First-principles data

compound  symmetry  functional  excess of the least direct gap over the band gap by DD-r2SCANH [eV]
Rh2O3  P21/m  DD-r2SCANH with spin-orbit coupling  0.33